DFT results

Crystal; Symmetry; Case; Method; Remark; Result
AlGaMgO₄; #12; neutral oxygen vacancy defect (next to 1 Al, 1 Ga and 2 Mg), 42-atom cell, μi = μi(pure element); r2SCAN; -; ΔEf 6.09 eV
Pd₃Co₃Fe; #44; (100) surface, t_film = 4.0 Å; EAM (force field); -; E_surf 1.99 J m-2
VCrFeSi; F-43m; (110) surface, 8.0 Å film; PBEsol+DMFT; -; "largest persistent d-electron local moment in the paramagnet 2.690 μ_B; largest instantaneous d-shell magnetic moment 3.156 μ_B"
Au₄CuPd₃; #65; -; PBEsol; -; theoretical band-gap energy 0.00 eV
NbTa₃C₂N₂; #187; (112̄0) surface, t_film = 4.5 Å; PET-OMat-S (machine-learned potential); -; E_surf 2.57 J m-2
Pd₄RbK₇S₄Se₄; #1; -; MACE-MPA-0+D3(BJ) (machine-learned potential); -; "arithmetic mean of the Voigt and Reuss shear moduli 16.01 GPa; Hill Young's modulus EH 41.27 GPa; maximum zone-centre vibrational frequency of the computational cell 317.6 cm^-1; excess enthalpy over a mechanical mixture of Cm Rb₂PdSSe and Cm K₂PdSSe 2.009 meV atom⁻¹; νH 0.289; longitudinal acoustic velocity (polycrystalline average) 3.643 km s⁻¹"
Rh₂CuO₄; #227; oxygen-site nitrogen, 1/16 substitution; r2SCAN; doubtful: the cells may differ in a second way, such as a distortion that only some of them made, so their differences needn't come from the stated change; "density of electronic states g(E) within roughly 0.4 eV on either side of the Fermi level 0.636 states/eV per atom; spin polarization near the Fermi level -27.29 %; maximum local spin moment 0.434 μ_B"
ZnBeGe₂As₄; #5; -; PET-MAD-S 1.6 (machine-learned potential); -; "arithmetic mean of the Voigt and Reuss shear moduli 44.57 GPa; Hill Young's modulus EH 109.6 GPa; maximum zone-centre vibrational frequency of the computational cell 507.4 cm^-1; νH 0.229; longitudinal acoustic velocity (polycrystalline average) 5.002 km s⁻¹; transverse sound velocity vt of the polycrystalline aggregate 2.964 km s⁻¹"
Pd₂Nb; #139; -; MACE-MPA-0 (machine-learned potential); -; volume 16.5 Å^3/atom
hexagonal gadolinium indate; -; indium-site silver, 1/6 substitution; DD-RSH-CAM; doubtful; theoretical widest band gap in the vicinity of the Fermi level 2.880 eV
TiY₈; -; film, in (100) orientation,, around 10 Å thick, {110} surface in the parent cubic setting; r2SCAN; -; work function φ 3.03 eV
AlZn₂AgSc₄; #166; -; r2SCAN+D3(BJ)-ATM; -; density of electronic states g(E) within roughly 0.4 eV on either side of the Fermi level 0.691 states/eV per atom
NiRb₂Br₅; #107; (100) surface, t_film = 18.6 Å; r2SCAN; -; CBM depth below vacuum 5.85 eV
cobalt(III) chloride; #12; two-dimensional (2D) nanosheet, N = 3 layers; HSE06; -; theoretical band-gap energy 3.42 eV
Pt3Pd2Zn4; P-3m1; neutral Pd vacancy, 36-atom cell, from the pure elements; LDA; doubtful: it includes the strain energy of another functional's geometry; ΔEf 2.04 eV
Al₂HfSr₃O₉; #164; -; r2SCAN; -; density of electronic states g(E) within roughly 0.4 eV on either side of the Fermi level 0.566 states/eV per atom